DFT results

## VFeIrZn (F-43m)
DFT (r2SCAN) results
formation energy: -0.27 eV per atom

## C20H15N3O (#2)
r2SCAN+rVV10 results
formation energy: -0.02 eV per atom

## PdBa2Si (#38)
DFT (r2SCAN) results
formation energy: -0.58 eV per atom

## Os6Ba4O18Cl (#197)
DFT (r2SCAN) results
formation energy: -1.85 eV per atom

## ZnAg2Br4 (#121)
r2SCAN+rVV10 results
formation energy: -0.64 eV per atom

## BaCaNi2Si2 (P4mm)
r2SCAN+rVV10 results
formation energy: -0.52 eV per atom

## AlGa2Ni2 (#164)
DFT (r2SCAN) results
formation energy: -0.51 eV per atom

## Pu2K2Cl7 (#65)
r2SCAN+rVV10 results
formation energy: -2.39 eV per atom

## Zn2PdSr (#166)
DFT (r2SCAN) results
formation energy: -0.47 eV per atom

## CuCo2La2 (#71)
DFT (r2SCAN) results
formation energy: -0.01 eV per atom

## LaSrSi2 (#63)
DFT (r2SCAN) results
formation energy: -0.68 eV per atom

## RbAgPu2Cl8 (P2/m)
r2SCAN+rVV10 results
formation energy: -2.09 eV per atom

## EuCaPBr (#160)
r2SCAN+rVV10 results
formation energy: -1.81 eV per atom

## Sc3Ag2Al (Cmmm)
DFT (r2SCAN) results
formation energy: -0.34 eV per atom

## Bi2EuO6 (#162)
DFT (r2SCAN) results
formation energy: -1.55 eV per atom

## NpTl2K3S6 (#12)
r2SCAN+rVV10 results
formation energy: -1.14 eV per atom

## Y3Te2Se (#12)
r2SCAN+rVV10 results
formation energy: -1.72 eV per atom

## WTi3 (#11)
DFT (r2SCAN) results
formation energy: 0.04 eV per atom

## Ru2Ge3 (#60)
DFT (r2SCAN) results
formation energy: -0.33 eV per atom

## Y2BaSe4 (#63)
r2SCAN+rVV10 results
formation energy: -2.30 eV per atom

## Cu3Ba2O4Br2 (#139)
r2SCAN+U results
formation energy: -1.71 eV per atom

## AgRhSc2 (#225)
DFT (r2SCAN) results
formation energy: -0.62 eV per atom

## La4BiAs2P (P2/m)
r2SCAN+rVV10 results
formation energy: -1.65 eV per atom

## Ta5Nb3 (P4/mmm)
DFT (r2SCAN) results
formation energy: 0.00 eV per atom

## ZrNiCu (Cmcm)
DFT (r2SCAN) results
formation energy: -0.35 eV per atom

## Rh3Zr2Si4 (#64)
DFT (r2SCAN) results
formation energy: -1.00 eV per atom

## ThScCsSe5 (#63)
r2SCAN+rVV10 results
formation energy: -1.76 eV per atom

## Nb3B2As (#194)
DFT (r2SCAN) results
formation energy: -0.74 eV per atom

## ordered V3Sn0.75Ge0.25 (#47)
DFT (r2SCAN) results
formation energy: -0.17 eV per atom

## AgAsSeO6 (#149)
DFT (r2SCAN) results
formation energy: -0.77 eV per atom

## Sn4Ir2La3 (#12)
DFT (r2SCAN) results
formation energy: -0.79 eV per atom

## V2RhIr3 (Cmmm)
DFT (r2SCAN) results
formation energy: -0.52 eV per atom